{"compound": "gas-phase dissociation SiMe(NH2)2 → Si(NH2)2 + CH3", "method": "r2SCAN-D4//ωB97X-D3(BJ)", "remark": "not checked against measurements", "bond dissociation energy at 0 K [eV]": 1.71}
{"compound": "Co segregated at the Σ5 (310)[001] symmetric tilt grain boundary in bcc Nb", "system": "segregation site: most open Nb, boundary area per solute atom = 0.86 nm²", "method": "r2SCAN", "remark": "this method missed its lab check; the two sides sheared, so it depends on the coverage", "E_seg relative to a substitutional site in bulk Nb (negative if bound) [eV]": -0.24}
{"compound": "ZnO (wurtzite), Be content 8.33% of cation sites", "system": "(0001)-oriented film at -1% biaxial strain, single Zn44Be4O48 special quasirandom structure", "method": "LDA", "remark": "not checked against measurements", "a [Å]": 3.110, "c [Å]": 5.131}
{"compound": "gas-phase dissociation n-C3F7I⁻ → CF3CFCF2I + F⁻", "system": "parent molecule: heptafluoro-1-iodopropane", "method": "ωB97M-V//ωB97X-D3(BJ)", "remark": "not checked against measurements", "ΔE_diss(0 K) [eV]": 3.04}
{"compound": "N-decorated O vacancy near the interface of amorphous Al2O3 on amorphous InGaZn4O7", "system": "a-InGaZn4O7 side of interface 1, d = 1.0 Å", "method": "HSE06", "remark": "one site in one model; this method missed its lab check", "isotropic 14N hyperfine parameter at the most spin-polarized atom in charge state 0 [MHz]": 25.3}
{"compound": "an isolated pair of neutral N and Ne atoms", "system": "lowest electronic state found, spin-unrestricted", "method": "scalar-relativistic r2SCAN", "⟨S²⟩ at 0.07 Å": 0.76, "⟨S²⟩ at 0.1 Å": 0.76, "⟨S²⟩ at 0.125 Å": 0.77, "⟨S²⟩ at 0.15 Å": 0.77, "⟨S²⟩ at 0.2 Å": 0.80, "⟨S²⟩ at 0.25 Å": 3.76}
{"compound": "otherwise H-covered Si(110)", "system": "reaction Si3H8(g) → Si2H5* + SiH3* (dissociative adsorption) at two bonded surface atoms (bare Si and bare Si), 1.25 nm² cell", "method": "HSE06-D3(BJ)//r2SCAN+rVV10 with a CCSD(T) cluster correction", "remark": "not checked against measurements", "E_ads before reaction (negative = bound) [eV]": -0.65, "overall reaction energy, from the separated reactants to the product [eV]": -2.71}
{"compound": "Ge(SH)3 → Ge(SH)2 + SH (gas phase)", "method": "PBE0-D3(BJ)//ωB97X-D3(BJ)", "remark": "not checked against measurements", "bond dissociation energy at 0 K [eV]": 1.44}
{"compound": "alpha-Al2O3", "space_group": "R-3c", "system": "F on O's site, charge -1, F relaxed off the site, like an interstitial beside a vacancy, no free-carrier scattering, averaged over directions", "method": "HSE06 (partly with r2SCAN force constants) + T-matrix and Boltzmann transport", "remark": "the same calculation in r2SCAN missed its lab check on dopants that give free carriers; the defect's scattering is probably a little low", "k_L (300 K, defect conc. 1e17 cm⁻³) [W m⁻¹ K⁻¹]": 37.3, "phonon heat conductivity for 1 × 10¹⁸ defects per cubic centimetre at room temperature [W m⁻¹ K⁻¹]": 37.1, "k_L (300 K, defect conc. 1e19 cm⁻³) [W m⁻¹ K⁻¹]": 35.1, "300 K lattice thermal conductivity at a defect density of 1E20 cm-3 [W m⁻¹ K⁻¹]": 25.0, "lattice thermal conductivity (LTC) with 1 × 10^21 defects/cm^3 at room temperature [W m⁻¹ K⁻¹]": 10.6}
{"compound": "melt-quenched amorphous InGaZnO4 (quench rate 270 K/ps)", "system": "O atom (bonded to 4 Zn; 3.15 Å from the defect) at interstitial H (charge -1; as H on metal; nearest metals Zn at 1.7 Å, In at 1.9 Å, Ga at 2.9 Å, In at 3.1 Å and Ga at 3.5 Å)", "method": "HSE06 on r2SCAN geometries", "remark": "such values missed their lab check; a learned potential made the glass; usually not the lowest form at this charge; includes a lasting rearrangement of the glass", "¹⁷O C_Q [MHz]": -1.70}
{"compound": "conversion of adsorbed C2H2 and adsorbed oxygen into adsorbed CHC and adsorbed OH on W(110)", "method": "rev-vdW-DF2", "C-H bond length in the transition state (breaking bond) [Å]": 1.55, "transition-state H–O distance for the bond being formed [Å]": 1.24, "transition-state imaginary-mode wavenumber with immobile slab atoms, sign dropped [cm^-1]": 1569, "net QTAIM charge on the adsorbate in the transition state [e]": -2.19, "E_ZPE(TS) − E_ZPE(IS) [eV]": -0.15}
{"compound": "alpha-quartz SiO2", "space_group": "P3221", "system": "Mg on Si's site next to Sn on Si's site, net spin 1 μB at charge -1 and 0 μB at charge -2, in a metastable form at charge -2", "method": "HSE06", "remark": "such energies were too low in their lab check", "vertical transition energy for radiative electron capture, initial charge state -1 [eV]": 2.82, "vertical defect-to-conduction-band transition energy, initial charge -2 [eV]": 5.64, "E_em for hole capture at q = -2 (vertical, if radiative) [eV]": 2.18, "vertical photoionization energy for hole emission from charge state -1 [eV]": 5.00}
{"compound": "gaseous Al(O)H⁻", "system": "doublet, anion of: hydridooxoaluminium", "method": "ωB97X-D3(BJ)", "Hirshfeld partial charge on aluminum [e]": -0.04, "Hirshfeld partial charge on oxygen [e]": -0.73, "Hirshfeld partial charge on hydrogen [e]": -0.23, "Hirshfeld atomic spin population of aluminum": 0.74, "Hirshfeld atomic spin population of oxygen": 0.13, "Hirshfeld atomic spin population of hydrogen": 0.13}
{"compound": "TiN", "space_group": "Fm-3m", "system": "Mo migration by the vacancy mechanism, on Ti's site, paired with a vacancy of Ti", "method": "PBEsol on r2SCAN geometries", "remark": "not checked against measurements; activation energies built on it missed their lab check", "migration energy for three-dimensional diffusion [eV]": 4.42, "highest transition-state energy among the impurity hops, referenced to the ground-state impurity–vacancy complex [eV]": 4.42}
{"compound": "gaseous In(dmae)3", "system": "dmae: 2-dimethylaminoethoxo", "method": "PBE0-D3(BJ)", "shortest center-to-ligand In-O distance [Å]": 2.046, "longest In–O distance from central atom to ligand [Å]": 2.077, "shortest center-to-ligand In-N distance [Å]": 2.443, "longest In–N distance from central atom to ligand [Å]": 2.612, "IAO partial charge of the central In atom [e]": 1.15, "QTAIM atomic charge q(In) at the central atom [e]": 1.88}
{"compound": "a-In-Zn-O (cation ratio In:Zn = 1:3)", "system": "O atom (neighbours Zn at 1.91 Å (which has 3 O), Zn at 2.00 Å (4 O), Zn at 2.01 Å (4 O), In at 2.14 Å (5 O); 3.08 Å from the defect) at an O vacancy (charge +2; the missing O was bonded to 2 In and 2 Zn; nearest metals In at 2.2 Å, Zn at 2.5 Å, Zn at 2.5 Å, In at 2.7 Å and In at 3.2 Å)", "method": "LAK with a full core hole on r2SCAN geometries", "remark": "such values missed their lab check; a learned potential made the glass", "O K-edge XAS onset shift vs. the same atom in the defect-free structure [eV]": 0.17, "O K-edge XAS centroid shift vs. the same atom in the defect-free structure [eV]": 0.08}
{"compound": "Ir(111) with a quarter monolayer of O adsorbed at fcc hollows in a (2×2) pattern", "system": "Ru atom (bonded to H and 10 C) of intact adsorbed RuCp2, coverage 0.98 × 10¹⁴ cm⁻²", "method": "PBEsol ΔSCF on r2SCAN+rVV10 geometries", "remark": "not checked against measurements; partly dissociated, with a bond stretched by over 18%; less sure for a transition metal in a compound", "core-level Ru 3d5/2 binding-energy shift (relative to Ru bonded to 10 C in gaseous RuCp2, after adding the adsorbate-free surface's work function) [eV]": 0.69}
{"compound": "gas-phase ion-pair formation e⁻ + GeMeF → GeF⁺ + CH3⁻ + e⁻", "method": "PBE0-D3(BJ)//ωB97X-D3(BJ)", "remark": "not checked against measurements", "thermodynamic threshold energy at 0 K [eV]": 10.37}
{"compound": "monoclinic gallia", "system": "Os_Ga, minimum-energy configuration at every charge state", "method": "r2SCAN", "remark": "not checked against measurements", "ΔV_rel (q = +2, E_F = E_V) [Å³]": 3.8, "trace of the relaxation volume tensor for q = +2, E_F at the CBM [Å³]": 18.2}
{"compound": "Ru(acac)3 adsorbed on Ru(0001) precovered with 1.3 acac per nm²", "system": "1.59 nm² cell, acac: acetylacetonate", "method": "RPBE//rev-vdW-DF2", "remark": "the same calculation in rev-vdW-DF2 missed its lab check on clean surfaces", "E_ad (negative = bound) [eV]": 2.32, "ΔE_ads relative to the clean surface (positive = weaker adsorption) [eV]": 1.27}
{"compound": "the aqueous equilibrium C6H5NO2 ⇌ C6H4NO2⁻ + H⁺", "system": "ligand, in any protonation state: picolinate", "method": "LC-ωPBE-D3(BJ)/SMD//B3LYP-D4 with no outer waters and a literature proton hydration energy", "remark": "the same calculation in ωB97M-V/SMD missed its lab check; the method's mean absolute error on like measurements is 3.8 log units", "−log K_a at 25 °C": 9.3}
{"compound": "neutral Rb atom interacting with a neutral Sn atom in vacuum", "system": "lowest-energy state found, with respect to the isolated atoms", "method": "scalar-relativistic CCSD(T)", "remark": "not checked against measurements", "interaction potential at an internuclear distance of 0.4 Å [eV]": 5232.5, "interaction potential at an internuclear distance of 0.45 Å [eV]": 3696.3, "interaction potential at an internuclear distance of 0.5 Å [eV]": 2699.0, "interaction potential at an internuclear distance of 0.6 Å [eV]": 1554.5, "interaction potential at an internuclear distance of 0.7 Å [eV]": 941.9, "interaction potential at an internuclear distance of 0.8 Å [eV]": 572.6}
{"compound": "4H-carborundum", "system": "O_i-Ti_Si complex, 4H polytype, charge 0, Cs symmetry, atom: the defect's O, with 1 C, 1 Si and 1 Ti as neighbours", "method": "r2SCAN", "remark": "the structure may be metastable in r2SCAN", "Einstein frequency along the stiffest axis (all other atoms fixed) [cm^-1]": 1022, "middle principal Einstein frequency of the atom with the rest of the lattice held fixed [cm^-1]": 627, "lowest vibrational wavenumber from the single-atom partial Hessian (all other atoms frozen) [cm^-1]": 254}
{"compound": "gaseous AsFBr", "system": "name: bromofluoroarsenic", "method": "ωB97M-V without VV10//ωB97X-D3(BJ)", "total dipole moment [D]": 1.89}